Computed values

Formula & Space group & Case & Method & Remark & Result \\
\hline
β-Si$_3$N$_4$ & - & carbon-on-silicon substitution adjacent to an oxygen-on-nitrogen substitution & HSE & C_Si–O_N(-7) can rearrange into a lower defect; the host may rearrange around C_Si–O_N(-7); C_Si–O_N(-7) may not be converged; some electrons of C_Si–O_N(-7) may be the host's own & metastable transition level (6-/7-) above E$_v$ 5.42 eV; metastable transition level (6-/7-) below E$_c$ 0.35 eV \\
beta-Ga$_2$O$_3$ & - & calcium-on-gallium substitution adjacent to the gallium self-interstitial & HSE & - & metastable donor level (+/0) above E$_v$ 3.70 eV; metastable donor level (+/0) below E$_c$ 0.48 eV \\
monoclinic HfO$_2$ & - & calcium-on-hafnium substitution adjacent to a lutetium-on-hafnium substitution & r²SCAN & - & metastable triple acceptor level (2-/3-) above E$_v$ 0.57 eV \\
bixbyite In$_2$O$_3$ & - & carbon-on-oxygen substitution adjacent to a missing oxygen atom & r²SCAN & - & metastable triple donor level (3+/2+) above E$_v$ 1.18 eV; metastable double donor level (2+/+) above E$_v$ 1.17 eV; metastable donor level (+/0) above E$_v$ 1.49 eV \\
rutile GeO$_2$ & - & silicon-on-germanium substitution adjacent to a missing germanium atom & HSE & Si_Ge–v_Ge(+2) can rearrange into a lower defect; Si_Ge–v_Ge can rearrange into a lower defect & metastable double donor level (2+/+) above E$_v$ 0.35 eV; metastable double donor level (2+/+) below E$_c$ 3.39 eV \\
ordered Hf$_{0.5}$Zr$_{0.5}$O$_2$ & No. 7 & strontium-on-hafnium substitution adjacent to a titanium-on-hafnium substitution, ordered alloy phase & r²SCAN & - & metastable double acceptor level (-/2-) above E$_v$ 0.36 eV \\
4H-SiC & No. 186 & scandium-on-silicon substitution adjacent to a silicon antisite on the carbon site & r²SCAN & - & metastable triple donor level (3+/2+) above E$_v$ 0.56 eV; metastable double donor level (2+/+) above E$_v$ 0.45 eV \\
corundum (Al$_2$O$_3$) & - & germanium-on-aluminum substitution adjacent to a titanium-on-aluminum substitution & r²SCAN & - & metastable donor level (+/0) above E$_v$ 5.05 eV; metastable acceptor level (0/-) above E$_v$ 4.41 eV \\
α-quartz SiO$_2$ & No. 154 & aluminum-on-silicon substitution adjacent to an arsenic-on-silicon substitution & r²SCAN & - & metastable acceptor level (0/-) above E$_v$ 4.60 eV; metastable double acceptor level (-/2-) above E$_v$ 4.57 eV \\
monoclinic ZrO$_2$ & No. 14 & calcium-on-zirconium substitution adjacent to a tantalum-on-zirconium substitution & HSE & the host may rearrange around Ca_Zr–Ta_Zr(+1) & metastable donor level (+/0) above E$_v$ 1.49 eV; metastable donor level (+/0) below E$_c$ 3.72 eV \\
ZnGaInO$_4$ & No. 10 & aluminum-on-gallium substitution adjacent to a nitrogen-on-oxygen substitution, ordered alloy phase & HSE & - & metastable triple donor level (3+/2+) above E$_v$ 0.68 eV; metastable triple donor level (3+/2+) below E$_c$ 2.31 eV; metastable double donor level (2+/+) above E$_v$ 1.27 eV; metastable double donor level (2+/+) below E$_c$ 1.71 eV; metastable donor level (+/0) above E$_v$ 0.93 eV; metastable donor level (+/0) below E$_c$ 2.05 eV \\
wurtzite GaN & No. 186 & fluorine-on-nitrogen substitution adjacent to a zinc-on-gallium substitution & r²SCAN & - & metastable acceptor level (0/-) above E$_v$ 2.32 eV \\
zircon (ZrSiO$_4$) & - & phosphorus-on-silicon substitution & PBE0 & - & metastable donor level (+/0) above E$_v$ 6.35 eV; metastable acceptor level (0/-) above E$_v$ 5.65 eV \\
wurtzite AlN & No. 186 & carbon-on-nitrogen substitution adjacent to a hydrogen interstitial defect & r²SCAN & C_N–H_i(+4) may not be converged & metastable transition level (4+/3+) above E$_v$ -0.23 eV \\
hexagonal La2O3 & P-3m1 & Sr on La's site next to interstitial H & r²SCAN & - & metastable acceptor level (0/-) above E$_v$ 4.19 eV; metastable double acceptor level (-/2-) above E$_v$ 1.28 eV \\
zinc-blende GaAs & F-43m & As on Ga's site next to As on Ga's site & r²SCAN & the host may rearrange around As_Ga–As_Ga(0) & metastable donor level (+/0) above E$_v$ 0.51 eV \\
HfSiO$_4$ & No. 141 & fluorine-on-oxygen substitution adjacent to a phosphorus-on-silicon substitution & HSE & - & metastable double donor level (2+/+) above E$_v$ 4.43 eV; metastable double donor level (2+/+) below E$_c$ 2.81 eV; metastable donor level (+/0) above E$_v$ 3.23 eV; metastable donor level (+/0) below E$_c$ 4.01 eV; metastable acceptor level (0/-) above E$_v$ 6.99 eV; metastable acceptor level (0/-) below E$_c$ 0.25 eV \\
anatase TiO2 & I41/amd & vacancy of O next to a vacancy of Ti & HSE & - & metastable double acceptor level (-/2-) above E$_v$ 1.04 eV; metastable double acceptor level (-/2-) below E$_c$ 2.61 eV \\
B4 ZnO & - & zinc divacancy & HSE & the host may rearrange around v_Zn–v_Zn(-1) & metastable double acceptor level (-/2-) above E$_v$ 1.73 eV; metastable double acceptor level (-/2-) below E$_c$ 0.80 eV \\